DFT results

crystal & case & theory & remark & result \\
\hline
added B atom in a-W$_{50}$Si$_{20}$N$_{30}$ & relaxed from the largest voids, site-averaged & r²SCAN & this method missed its lab check; a learned potential made the glass; the glass settled further at some sites; some hops end in hardly any well; single hops understate the barrier to diffusion & single-hop diffusion barrier, easiest hop 1.02 eV; solution energy at the transition state of the lowest-barrier hop (bulk B reference) 1.11 eV \\
added Pd atom in a-Ni$_{50}$Zr$_{50}$ & relaxed from the largest voids, site-averaged & r²SCAN & this method missed its lab check; a learned potential made the glass; single hops understate the barrier to diffusion & single-hop diffusion barrier, easiest hop 1.00 eV \\
added B atom in a-W$_{4}$N & relaxed from the largest voids, site-averaged & PBEsol on r2SCAN geometries & the same calculation in r2SCAN missed its lab check; a learned potential made the glass; single hops understate the barrier to diffusion & single-hop diffusion barrier, easiest hop 0.95 eV; solution energy at the transition state of the lowest-barrier hop (bulk B reference) 0.84 eV \\
an extra Ag atom in amorphous Ni50Zr50 & relaxed from the largest voids, mean over sites & RPBE on r2SCAN geometries & the same calculation in r2SCAN missed its lab check; a learned potential made the glass; single hops understate the barrier to diffusion & single-hop diffusion barrier, easiest hop 1.20 eV \\
added Be atom in a-Ta$_{50}$C$_{25}$N$_{25}$ & relaxed from the largest voids, site-averaged & PBEsol on r2SCAN geometries & the same calculation in r2SCAN missed its lab check; a learned potential made the glass; the glass settled further at some sites; single hops understate the barrier to diffusion & single-hop diffusion barrier, easiest hop 1.35 eV \\
added Be atom in a-Ir$_{45}$Ta$_{55}$ & relaxed from the largest voids, site-averaged & RPBE on r2SCAN geometries & the same calculation in r2SCAN missed its lab check; a learned potential made the glass; single hops understate the barrier to diffusion & single-hop diffusion barrier, easiest hop 1.22 eV \\
added Nb atom in a-Ni$_{55}$W$_{45}$ & relaxed from the largest voids, site-averaged & r²SCAN & this method missed its lab check; a learned potential made the glass; other atoms move most in some hops; single hops understate the barrier to diffusion & single-hop diffusion barrier, easiest hop 2.73 eV \\
added P atom in a-Ta$_{50}$Si$_{20}$N$_{30}$ & relaxed from the largest voids, site-averaged & r²SCAN & this method missed its lab check; a learned potential made the glass; the glass settled further at some sites; single hops understate the barrier to diffusion & single-hop diffusion barrier, easiest hop 1.40 eV; solution energy at the transition state of the lowest-barrier hop (bulk P reference) 1.43 eV \\